First-principles data

Ba₄CaCu₃O₉ (No. 223) was studied in r²SCAN, where its barium electric field gradient (Vzz) equals -7.99 ×10²¹ V/m², its EFG asymmetry parameter η at the Ba site equals 0.00, its absolute value of eQV_zz/h at the barium nucleus equals 45.6 MHz, its highest pure quadrupole resonance frequency of barium equals 22.8 MHz, its calcium electric field gradient (Vzz) equals 0.00 ×10²¹ V/m² and its copper electric field gradient (Vzz) equals 9.73 ×10²¹ V/m².